Simulation summary

Within r2SCAN+rVV10, one Mn adatom on free-standing graphene with an isolated C vacancy at a biaxial tensile strain of 4% (where it lands) is found to have a Bader charge of Mn of 1.09 e, a local magnetic moment on the Mn atom from Hirshfeld partitioning of 2.84 μB, a M<sub>tot</sub> of 3 μB and a r<sub>min</sub>(Mn–C) of 1.84 Å.

Mn<sub>i</sub> diffusion in Mo<sub>2</sub>N (I4<sub>1</sub>/amd) was studied in DFT (r2SCAN), where its manganese Bader net charge in the minimum-energy state equals -0.20 e, its μ(Mn) in the lowest-energy state equals 0.0 μB, its ground-state relaxation volume equals 15.0 Å³, its shortest Mn-N distance in the lowest-energy state equals 2.03 Å and its shortest Mn-Mo distance in the lowest-energy state equals 2.13 Å.

Ga-site Mn at the (111) ISF in GaP (F-43m) (charge -1) was studied in r2SCAN (VASP), where its Bader charge of Mn at the site nearest the fault plane equals 1.0 e, its minimum Mn–P separation for the site nearest the fault plane equals 2.407 Å, its Mn off-site displacement (site nearest the fault plane) equals 0.01 Å, its QTAIM charge of Mn at a site remote from the fault equals 1.0 e, its minimum Mn–P distance far from the fault plane equals 2.397 Å and its Mn off-site displacement (far from the fault plane) equals 0.01 Å.

one Mn atom on a free-standing trigonal-prismatic (1H) WS<sub>2</sub> monolayer with two adjacent S top-bottom pairs missing (where it lands) was studied in r2SCAN+rVV10, where its Bader charge of Mn equals 0.62 e, its local magnetic moment on the Mn atom from Hirshfeld partitioning equals 3.85 μB, its M<sub>tot</sub> equals 3 μB, its r<sub>min</sub>(Mn–W) equals 2.56 Å and its r<sub>min</sub>(Mn–S) equals 2.62 Å.

lone manganese adatom on suspended monolayer 1H-MoSe<sub>2</sub> with one oxygen dopant replacing an Se atom of the upper face (where it lands from below) was studied in r2SCAN+rVV10, where its Bader charge of Mn equals 0.72 e, its local magnetic moment on the Mn atom from Hirshfeld partitioning equals 5.31 μB, its M<sub>tot</sub> equals 5 μB and its r<sub>min</sub>(Mn–Se) equals 2.60 Å.

Within r2SCAN+rVV10, lone Mn atom on a substrate-free h-BN monolayer having a single vacancy at an N site (where it lands from above) is found to have a Bader charge of Mn of 0.21 e, a local magnetic moment on the Mn atom from Hirshfeld partitioning of 2.57 μB, a M<sub>tot</sub> of 2 μB and a r<sub>min</sub>(Mn–B) of 1.98 Å.

Within DFT (r2SCAN), manganese diffusion via vacancies in TaSi<sub>2</sub> (P6<sub>2</sub>22) (on Ta's site, paired with a vacancy of Ta) is found to have a net Bader charge of the Mn atom in the transition state of 0.45 e, a local magnetic moment on Mn in the transition state of 2.50 μB, a saddle-point relaxation volume of -1.2 Å³, a minimum Mn-Si distance at the transition state of 2.52 Å and a minimum Mn-Ta distance at the transition state of 3.19 Å.

A Mn atom (bonded to 8 C) of gaseous tricarbonyl(methylcyclopentadienyl)manganese (Mn(MeCp)(CO)3) (isolated molecule) was studied in r2SCAN on r2SCAN+rVV10 geometries, where its Bader charge on Mn in the ground state equals 0.97 e and its Bader charge of Mn with the core hole (hole charge included) equals 0.81 e.